* hexafluorobutadiene adsorbed on bare rutile TiO2(110), coverage 0.87 per nm², intact: r²SCAN+rVV10 (remark: the gap nearly closes, so it's sensitive to the cell and method) shortest bond from adsorbate F to surface Ti 2.57 Å, shortest bond from adsorbate C to surface O 1.35 Å, largest C-C bond length change upon adsorption 0.183 Å, largest C-F bond length change, adsorbed minus free molecule 0.049 Å